Computed values

gaseous Ru(NH3)⁺, quartet, cation of: ammineruthenium by ωB97X-D3(BJ) -> interatomic distance d(Ru-N) 2.170 Å
transition state of the gas-phase ligand exchange Ru(Me-amd)2(CO)2 + Al(CH3)3 → Ru(Me-amd)(CH3)(CO)2 + Al(Me-amd)(CH3)2, singlet path, step 2 of 2; Me-amd: N,N'-dimethylacetamidinate by ωB97X-D3(BJ) -> length of the Ru–N bond that is cleaved in the reaction 2.20 Å, Mayer bond order (MBO) of the Ru–N bond cleaved during the reaction 0.27, length of the Al–C bond that is cleaved in the reaction 2.46 Å, Mayer bond order (MBO) of the Al–C bond cleaved during the reaction 0.24, distance between the Ru and C atoms that become bonded in the reaction 2.10 Å, ruthenium-carbon bond order from Mayer analysis for the bond that the reaction forms 0.92
the reactant complex of the gas-phase oxygen transfer Ru(C6H6) + N2O → RuO(C6H6) + N2, triplet by ωB97X-D3(BJ) -> internuclear distance R(Ru–N) of the additional bond between the two reactant fragments 2.20 Å, Mayer bond order for the additional inter-reactant Ru-N bond 0.43, sum of Hirshfeld charges on the atoms of the first reactant 0.39 e, sum of atomic spin populations over the first reactant 1.03
transition state of the gas-phase reaction Ru(cyclo[CHCHCHCHN])(EtCp) + Si(NH2)4 → Ru(EtCp)(NH2) + Si(NH2)3(cyclo[NCHCHCHCH]), singlet path, step 2 of 2; second reactant: a molecular model of an amino group; surface modeled: silicon nitride by ωB97X-D3(BJ) -> length of the Ru–N bond that is cleaved in the reaction 2.93 Å, Mayer bond order (MBO) of the Ru–N bond cleaved during the reaction 0.03, length of the Si–N bond that is cleaved in the reaction 1.81 Å, Mayer bond order (MBO) of the Si–N bond cleaved during the reaction 0.92, distance between the Ru and N atoms that become bonded in the reaction 2.22 Å, ruthenium-nitrogen bond order from Mayer analysis for the bond that the reaction forms 0.36